Within rev-vdW-DF2, solid Fe(C14H14O) (C14H14O has SMILES CC(CC([O-])=C1C=CC=C1)c1cc[cH-]c1) (P212121 molecular crystal, primitive cell of 4 formula units) is found to have an average Fe-C bond distance of 2.037 Å, a minimum intermolecular O–H distance of 2.36 Å, a minimum intermolecular C–H distance of 2.71 Å, a shortest intermolecular d(C···C) of 3.41 Å and a minimum intermolecular Fe–C distance of 4.10 Å.